We ran transition-state theory on HSE06-D3(BJ)//r2SCAN+rVV10 on MoO2Br2 adsorbed on a full inhibitor layer of (dimethylamino)trimethylsilane (bound by SiMe3(NMe2) + H* → SiC3H9* + C2H7N; 2.8 per nm²), less one molecule per cell, on amorphous SiO2 with 4.1 OH per nm² (1.45 nm² cell, gas at 10 Pa) (remark: not checked against measurements; one patch of a glass that a learned potential made; the slab has a lower form; with estimated vibrations) and found that its log10 of the fractional coverage of physisorbed or chemisorbed intact molecules in equilibrium with the gas at 400 °C, not counting reactions is -8.6.